{"compound": "Ti3NbSe8", "space_group": "R-3m", "method": "r2SCAN+rVV10", "unscreened free-carrier plasma energy ħω_p [eV]": 2.78, "minimum unscreened plasma energy over polarizations [eV]": 1.08, "lowest bulk plasmon energy [eV]": 19.72, "αs (opaque sample) [%]": 60, "daylight transmission at 10 nm thickness [%]": 62, "hyperbolic bandwidth [eV]": 0.12}
{"compound": "Yb3TlN", "space_group": "Pm-3m, no. 221", "method": "r2SCAN meta-GGA", "unscreened free-carrier plasma energy ħω_p [eV]": 2.13, "lowest bulk plasmon energy [eV]": 8.71, "αs (opaque sample) [%]": 60, "daylight transmission at 10 nm thickness [%]": 43, "mean imaginary part of the interband dielectric function from 800 to 2500 nm": 14}
{"compound": "CaNb6Sn6", "space_group": "P6/mmm, no. 191", "method": "r2SCAN meta-GGA", "unscreened free-carrier plasma energy ħω_p [eV]": 2.64, "minimum unscreened plasma energy over polarizations [eV]": 1.86, "lowest bulk plasmon energy [eV]": 16.81, "αs (opaque sample) [%]": 46, "daylight transmission at 10 nm thickness [%]": 27, "hyperbolic bandwidth [eV]": 0.00}
{"compound": "Hf3Au", "space_group": "Pm-3n", "method": "r2SCAN meta-GGA", "unscreened free-carrier plasma energy ħω_p [eV]": 3.85, "lowest bulk plasmon energy [eV]": 15.90, "negative of the ratio of the real to the imaginary part of the permittivity at 633 nm": 0.26, "αs (opaque sample) [%]": 36, "daylight transmission at 10 nm thickness [%]": 16, "mean imaginary part of the interband dielectric function from 800 to 2500 nm": 40}